Simulation summary

| compound | symmetry | case | functional | remark | result |
|---|---|---|---|---|---|
| tetragonal MnCa<sub>4</sub>S<sub>5</sub> | #82 | - | r²SCAN+rVV10 | without LO-TO splitting | maximum zone-center phonon frequency (no LO-TO splitting) 285 cm-1 |
| orthorhombic Ga<sub>2</sub>Y<sub>4</sub>O | #64 | NM calculation | r²SCAN | - | mass per unit volume 5.26 g cm⁻³; crystal binding energy relative to isolated atoms 4.89 eV atom⁻¹; density of states at the Fermi level 0.238 per eV per atom |